First-principles data

| compound | method | interlayer binding energy [meV/Å²] | interlayer distance [Å] | interfacial dipole step ΔV [eV] |
|---|---|---|---|---|
| 1L-BiTeI/1L-WSe2 | r²SCAN+rVV10 | 13.4 | 3.62 | 0.0175 |
| 1L-HfNBr/1L-ZrNCl | r²SCAN+rVV10 | 13.6 | 3.37 | 0.0178 |
| 1L-Mo0.25W0.75Se2/1L-PtTe2 | r²SCAN+rVV10 | 15.8 | 3.65 | -0.0285 |
| Bi2Te3 on HfSSe | r²SCAN+rVV10 | 13.7 | 3.49 | -0.0892 |
| 1L-In2Se3-up/1L-MgPSe3 | r²SCAN+rVV10 | 12.2 | 3.56 | 0.0902 |
| HfSe2 on PtSSe | r²SCAN+rVV10 | 14.4 | 3.46 | 0.0341 |
| 1L-PbI2/1L-MoS2 | r²SCAN+rVV10 | 11.9 | 3.57 | -0.0809 |
| 1L-MgAl2S4/1L-HfS2 | r²SCAN+rVV10 | 12.9 | 3.38 | -0.0841 |
| 1L-ScOBr/1L-PdSe2 | r²SCAN+rVV10 | 10.5 | 3.34 | -0.0836 |
| 1L-PtTe2/1L-MoTe2 | r²SCAN+rVV10 | 15.6 | 3.83 | 0.114 |
| 1L-MgI2/1L-PtSTe | r²SCAN+rVV10 | 10.8 | 3.92 | -0.115 |
| 1L-PtSe2/1L-Bi2Se3 | r²SCAN+rVV10 | 14.3 | 3.38 | -0.0236 |